Calculated properties

crystal; symmetry; system; functional; remark; result
interface-adjacent O vacancy for o-Hf0.5Zr0.5O2(100) on a-Al2O3; -; 2.1 Å into the orthorhombic Hf0.5Zr0.5O2 from interface 1, total charge +1, reaction: H in the O vacancy → the vacancy + H on a nearby anion; HISS; "one path at one site in one model; the end is hardly a minimum; not checked against measurements"; "back-reaction barrier, E_b,rev 0.03 eV; ΔE_rxn 3.08 eV"
gaseous Pt(CO)2(thf)⁺; -; doublet, cation of: dicarbonyl(tetrahydrofuran)platinum; ωB97X-D3(BJ); -; "Hirshfeld partial charge on platinum 0.35 e; minimum Hirshfeld fragment charge of one carbonyl ligand 0.14 e; highest Hirshfeld charge on any carbonyl ligand 0.15 e; Hirshfeld charge of the coordinated thf 0.36 e; integrated spin density on the Pt atom (Hirshfeld partitioning) 0.71; lowest integrated Hirshfeld spin density on a single carbonyl ligand 0.10"
amorphous phase of La2Si2O7; -; reaction Si-O + HF → Si-F + H-O of one molecule with one Si-O bond, one representative site, d(Si–O) = 1.66 Å, ∠Si–O–Si = 118°, attacked Si bound to 4 O, leaving O to 2 Si; transition-state theory on r²SCAN+rVV10; "not checked against measurements; a learned potential made the glass; other bonds change too; the highest of 2 saddles; includes the molecule's move from another atom, where it may react more easily; rough, as the saddle's unstable mode wasn't resolved; the attacked bond doesn't fully break; no tunnelling or back reaction"; "log10(A/s⁻¹) at 25 °C (ZPE term included in A) 12.6; log10(A/s⁻¹) at 400 °C (ZPE term included in A) 12.7; log10(A/s⁻¹) at 900 °C (ZPE term included in A) 12.7"
Zn_Al at the Σ3 (112)[1-10] STGB in CsCl-type RhAl; -; solute coverage of one atom per 0.87 nm²; DFT-r2SCAN; not checked against measurements; minimum segregation energy over all sites, relative to a substitutional site in bulk RhAl (negative if bound) -0.01 eV
zirconium boride; #191; Ir diffusing by the vacancy mechanism, substituting for Zr, as a complex with a vacant Zr site; PBEsol on r²SCAN geometries; "the same calculation in r2SCAN missed its lab check; may not be converged with the cell's size"; Q at fixed vacancy concentration 4.26 eV
a-Ga-Zn-O (cation ratio Ga:Zn = 1:2); -; "O atom (neighbours Zn at 1.86 Å (which has 3 O), Ga at 1.87 Å (4 O), Ga at 1.97 Å (4 O); 2.21 Å from the defect) at an O vacancy (charge +2; the missing O was bonded to 1 Ga and 3 Zn; nearest metals Ga at 2.1 Å, Zn at 2.2 Å, Zn at 2.4 Å, Zn at 3.1 Å and Zn at 3.1 Å), broadening width 1 eV, energies corrected to reproduce the experimental peak in ZnO"; r²SCAN with a full core hole; "such values missed their lab check; a learned potential made the glass"; "oxygen K-edge XAS onset (0.25 Mb cross-section threshold) 532.32 eV; O K-edge XAS intensity-weighted average energy (IWAE, 528–548 eV) 538.74 eV; location of the 1st of 3 maxima in the O K-edge absorption cross-section 533.9 eV; energy of the 2nd of 3 peaks in the O K-edge XANES 535.7 eV; E_peak (O K-edge absorption, peak 3 of 3) 543.3 eV"
a-Ga-Zn-O (cation ratio Ga:Zn = 1:1); -; "O atom (neighbours Ga at 1.91 Å (which has 4 O), Zn at 2.01 Å (5 O), Zn at 2.03 Å (4 O), Zn at 2.09 Å (4 O); 3.14 Å from the defect) at an O vacancy holding two H (charge 0; as two H on metals; the missing O was bonded to 2 Ga and 1 Zn; nearest metals Ga at 1.7 Å, Ga at 2.9 Å, Ga at 3.1 Å, Zn at 3.6 Å and Ga at 3.7 Å)"; DFT-r2SCAN; "such values missed their lab check; a learned potential made the glass; includes a lasting rearrangement of the glass"; "¹⁷O NMR quadrupolar coupling parameter C_Q 2.53 MHz; quadrupolar asymmetry parameter η_Q 0.84"
gaseous OsO2F; -; name: fluorodioxoosmium; G0W0@ωB97X-D3(BJ)//ωB97X-D3(BJ); not checked against measurements; "electron binding energy of occupied level 1, numbered downward from the highest with degenerate levels taken together 10.4 eV; electron binding energy of occupied level 2, numbered downward from the highest with degenerate levels taken together 10.6 eV; electron binding energy of occupied level 3, numbered downward from the highest with degenerate levels taken together 11.0 eV; electron binding energy of occupied level 4, numbered downward from the highest with degenerate levels taken together 13.2 eV; electron binding energy of occupied level 5, numbered downward from the highest with degenerate levels taken together 13.9 eV; electron binding energy of occupied level 6, numbered downward from the highest with degenerate levels taken together 14.1 eV"
interstitially incorporated Bi in amorphous La2O3; -; charge 0 e, most stable site in each amorphous cell, cell-averaged; DD-PBE0 on r²SCAN geometries; "not checked against measurements; a learned potential made the glass; the glass settled further in some cells; this method may prefer other sites"; solution energy with a gas-phase Bi atom as reference -1.50 eV
amorphous Si3N4 slab bearing 4.3 NH2 and 4.3 NH per square nanometer of surface; -; gain peak (mostly the bend of NH bonded to Hf and Si) in the infrared difference spectrum (after less before, reacting groups only, field normal to the surface, 20 cm-1 line width) of the step N-H* + Hf(NMe2)4 → N-Hf(NMe2)3* + HNMe2, 1.2 nm² per periodic cell; r²SCAN+rVV10; "such values missed their lab check in r2SCAN+rVV10; one small patch, and a learned potential made the glass; the product may have lower forms"; ν̃_harm 1062 cm⁻¹
monoclinic ZrO2 (001) surface without adsorbates; -; etch step HCl(g) → Cl (on 2 Zr) + H (on 1 O), with the surface's O-Zr formed (HCl splitting its H-Cl bond, starting over Zr and O), A_cell = 1.07 nm²; r²SCAN+rVV10; "not checked against measurements; other bonds change too; the surface is metastable, as it has a lower form"; energy of the same dissociation from the separated reactants to its lowest product found, which may be bonded otherwise than in the equation -2.74 eV
α-cristobalite SiO2(101) surface with 4.9 single silanol groups per nm²; -; band of the O-H stretch of weakly hydrogen-bonded OH bonded to Si (one mode per cell) at the reacting site before the step O-HfCl3* + H2 → O-HfHCl2* + HCl (earlier: HfCl4 binds at O-H and loses Cl as HCl), 1.6 nm² per periodic cell; HSE06-D3(BJ); such values missed their lab check in r2SCAN+rVV10; ν̃_harm 3846 cm⁻¹
MgZnSe2; P-4m2; Sb on Zn's site, an ordered alloy; DFT-HSE06; the host's gap may be too narrow; "trap level E_t − E_v (2+/+) 0.50 eV; trap depth E_c − E_t (2+/+) 2.44 eV; trap level E_t − E_v (+/0) 2.04 eV; trap depth E_c − E_t (+/0) 0.90 eV; trap level E_t − E_v (0/-) 2.53 eV; trap depth E_c − E_t (0/-) 0.41 eV"
Cl-terminated Si0.5Ge0.5(100)-(2×1) (one Cl per dimer atom); -; "surface Cl atom (bonded to Ge, and to Mg of the adsorbate; 0.2 Å below the adsorbate-free surface's top heavy atom) beside reacted MgCp2 (turned into C10H10ClMg (with Cl from the slab, on Cl and Si)), 0.82 nm⁻² coverage"; HSE06 ΔSCF on r²SCAN+rVV10 geometries; "its lab check passed, but had no case like this; one random arrangement of the alloy; other products may be lower"; binding energy E_b of the chlorine 2p3/2 level with respect to the vacuum level of the surface without adsorbates (calibrated to one measured line) 204.73 eV
gas-phase dissociative electron attachment e⁻ + Ir(Me-amd) → Ir⁻ + Me-amd; -; Me-amd: N,N'-dimethylacetamidinato; CCSD(T)//ωB97X-D3(BJ); not checked against measurements; thermochemical reaction threshold ΔE(0 K) 1.53 eV
amorphous In-Ga oxide (In:Ga = 2:1); -; "In atom (bonded to 5 O; 3.76 Å from the defect) at interstitial H (charge -1; as H on metal; nearest metals In at 1.8 Å, Ga at 2.5 Å, Ga at 2.8 Å, Ga at 2.9 Å and Ga at 3.0 Å)"; DFT-r2SCAN; "such values missed their lab check, which had only other elements; a learned potential made the glass; usually not the lowest form at this charge; includes a lasting rearrangement of the glass"; "C_Q(¹¹⁵In) 186 MHz; quadrupolar asymmetry parameter η_Q 0.32"
tetragonal magnesium difluoride; -; W interstitial; DFT-r2SCAN; -; "Bader charge of the W atom in charge state +5 3.15 e; Bader charge of the W atom in charge state +4 2.69 e; Bader charge of the W atom in charge state +3 2.16 e; Bader charge of the W atom in charge state +2 1.44 e; Bader charge of the W atom in charge state +1 0.80 e; Bader charge of the W atom in charge state 0 0.16 e"
TiAlN2; I41/amd; Pd migration by the vacancy mechanism, an ordered alloy, on N's site, paired with a vacancy of N; DFT-r2SCAN; this method missed its lab check; Q at fixed vacancy concentration 2.68 eV
non-crystalline SiOCN with 11 atom % H (represented by Si40O40N18C10H14); -; reaction Si-N + CH3OH → Si-OCH3 + H-N of one molecule with one Si-N bond, one typical 1.74 Å Si–N bond, bonded neighbours: 2 O and 2 N for the target Si, 3 Si for the outgoing N, whose back-bonds lie at 107° and 124° to the bond; PBE0-D3(BJ) on r²SCAN+rVV10 geometries; "not checked against measurements; the glass is a bond-switching model"; energy of the pre-reaction complex relative to the gas-phase molecule and the bare glass -0.73 eV
tungsten monocarbide; #187; free-standing (10-10) slab, 3.03 nm thick,, 24 atomic layers thick, inequivalent surfaces, C termination on top, current in the [0001] direction at 300 K; PBEsol on rescaled r²SCAN geometries; "not checked against measurements; functionals differ widely on its moments"; "width-normalised Sharvin conductance G_Sh/W 16.0 G₀/nm; Sharvin conductance per unit cross section G_Sh/A 0.411 ×10¹⁵ S/m²; bulk-normalized ballistic conductance per area 1.68; conductivity relative to bulk at the same constant relaxation time 1.38"
bare W(110); -; Si atom (bonded to 2 H, and to 3 W of the surface) of intact adsorbed Si2H6, coverage 0.88 per nm²; r²SCAN+rVV10; "partly dissociated, with a bond stretched by over 18%; at best metastable, as a reacted form is lower"; "minimum Si–H bond length 1.48 Å; largest bonded Si–H distance 1.71 Å; d_min(Si_ads–W_surf) 2.51 Å; largest Si(adsorbate)–W(surface) bond distance 2.58 Å; height relative to the topmost heavy atom of the surface before adsorption 1.9 Å"
decomposition of adsorbed SiH2I2 to adsorbed SiH2I and adsorbed I on silicon-terminated C54 TiSi2(111) with 15.4 preadsorbed fluorine atoms per square nanometer; -; slab cell with a surface area of 1.36 nm²; optB88-vdW//rev-vdW-DF2; "the same calculation in rev-vdW-DF2 missed its lab check on clean surfaces' barriers; the layer has a lower arrangement that the search missed; the surface itself rearranges; counts from the reactant's rearranged layer; the top may be too high, as its layer is in a higher form than the reactant's; may include a further rebuilding of the surface; it binds differently on the clean surface"; transition-state energy relative to that on the clean surface, both referenced to the gas phase 2.01 eV
decomposition of chemisorbed or physisorbed N(CH3)2 to surface-bound CH3NCH2 and H on Si/Ti-terminated Ti5Si3(0001); -; -; r²SCAN+rVV10//rev-vdW-DF2; "not checked against measurements; run without spin, with rev-vdW-DF2's change with spin added; the program warned about an electronic state"; reaction energy relative to isolated adsorbed species, without coadsorbate interactions -1.33 eV
calcium difluoride; #225; diffusion of the Zn_Ca-V_Ca complex, path: the lowest for long-range travel, charge -2; DFT-HSE06; "a rival form or path lies close; not checked against measurements"; "volume of migration, defined as +∂E_m/∂p 13.3 Å3; dE_m/dε for in-plane biaxial strain, (001) plane (ε > 0 in tension, min. over orientations) -164 meV/%; dE_m/dε for in-plane biaxial strain, (001) plane (ε > 0 in tension, max. over orientations) -34 meV/%; lowest (signed) strain coefficient of the migration energy among orientations, under uniaxial tension along [110] -71 meV/%; highest change in migration barrier per unit tensile strain over all orientations, uniaxial stress along [110] 43 meV/%"